Calculated properties

rhombohedral Co1 Ru3 Ta2 [R-3m, no. 166] by PET-OMat-S (machine-learned potential) → Debye temperature derived from elastic moduli 347.7 K
tetragonal Mg5 Ni1 Pd4 [P4/mmm, no. 123] by BEEF-vdW (remark: doubtful: it includes the strain energy of another functional's geometry) → ΔH<sub>f</sub> -0.60 eV/atom